DFT results

DFT (PBEsol) gives Ba2PbB6O12 in R-3 a theoretical widest band gap in the vicinity of the Fermi level of 4.074 eV and a theoretical ε(lowest unoccupied) − ε(highest occupied) of 4.074 eV.

GW (G0W0@HSE06) predicts that Si substituting for O in LiNbO2 in P63/mmc (1 in 16) has a theoretical widest band gap in the vicinity of the Fermi level of 1.239 eV and a theoretical ε(lowest unoccupied) − ε(highest occupied) of 0.699 eV.

HISS gives neutral Pb(Ge) in a sheet of PbGe2Br6 (27-atom supercell) a theoretical widest band gap in the vicinity of the Fermi level of 3.559 eV and a theoretical ε(lowest unoccupied) − ε(highest occupied) of 3.559 eV.

HLE16 predicts that a neutral S vacancy (site 3 of 6) in HfSn4S6Se4 in P3m1 (45-atom cell) has a theoretical widest band gap in the vicinity of the Fermi level of 0.843 eV and a theoretical ε(lowest unoccupied) − ε(highest occupied) of 0.843 eV.

PBEsol+D3 gives Ca substituting for Mg (site 1 of 2) in MgS2O7 in P-1 (1 in 4) a theoretical widest band gap in the vicinity of the Fermi level of 5.907 eV and a theoretical ε(lowest unoccupied) − ε(highest occupied) of 5.907 eV.

HSE06 hybrid DFT gives Cd2Zn3S5 in No. 8 a theoretical widest band gap in the vicinity of the Fermi level of 2.643 eV and a theoretical ε(lowest unoccupied) − ε(highest occupied) of 2.643 eV.

HSE06 hybrid DFT gives neutral Li(i) in SnGeSiO6 in No. 149 (27-atom supercell) a theoretical widest band gap in the vicinity of the Fermi level of 4.047 eV and a theoretical ε(lowest unoccupied) − ε(highest occupied) of 0.000 eV.

B1WC gives Nb(Ta) in monoclinic lanthanum tantalate in No. 14 (substitution level 1/4) a theoretical widest band gap in the vicinity of the Fermi level of 4.586 eV and a theoretical ε(lowest unoccupied) − ε(highest occupied) of 4.586 eV.

HSE06 hybrid DFT gives neutral H(i) in CsVF3 in No. 221 (30-atom supercell) a theoretical widest band gap in the vicinity of the Fermi level of 3.128 eV, a theoretical ε(lowest unoccupied) − ε(highest occupied) of 3.128 eV, a net magnetic moment of the simulation cell (spin only) of 1 μ_B and a highest spin magnetic moment among all atomic sites of 2.478 μ_B.

HISS gives neutral Vac(S) (site 1 of 3) in Pb8S5Se3 in No. 2 (32-atom supercell) a theoretical widest band gap in the vicinity of the Fermi level of 0.308 eV and a theoretical ε(lowest unoccupied) − ε(highest occupied) of 0.308 eV.

r²SCAN+rVV10 gives a neutral Cl-on-Pb antisite in La2PbCl2 in P-3m1 (30-atom cell) (remark: doubtful: the moment doesn't fit the electron count, so bands are partly filled on this k-mesh) a theoretical widest band gap in the vicinity of the Fermi level of 0.415 eV and a theoretical ε(lowest unoccupied) − ε(highest occupied) of 0.000 eV.

r²SCAN0 predicts that Ca(Sc) in KScTi2O6 in No. 15 (substitution level 1/4) (remark: doubtful) has a theoretical widest band gap in the vicinity of the Fermi level of 3.040 eV.

HSE06 hybrid DFT gives an ultrathin sheet of silicon monosulfide a theoretical widest band gap in the vicinity of the Fermi level of 1.012 eV and a theoretical ε(lowest unoccupied) − ε(highest occupied) of 1.012 eV.

HSE06 hybrid DFT predicts that neutral Br(Pb) in BaPbHgO2Br2 in No. 8 (28-atom supercell) has a theoretical widest band gap in the vicinity of the Fermi level of 1.738 eV, a theoretical ε(lowest unoccupied) − ε(highest occupied) of 1.738 eV, a net magnetic moment of the simulation cell (spin only) of 1 μ_B and a highest spin magnetic moment among all atomic sites of 0.536 μ_B.

TM gives Sr8AuAs5 in I-4 a theoretical widest band gap in the vicinity of the Fermi level of 1.001 eV and a theoretical ε(lowest unoccupied) − ε(highest occupied) of 1.001 eV.

r²SCAN+D3(BJ) predicts that Ge substituting for Si in a sheet of ScSiSe3 (1 in 8) has a theoretical widest band gap in the vicinity of the Fermi level of 1.594 eV and a theoretical ε(lowest unoccupied) − ε(highest occupied) of 1.594 eV.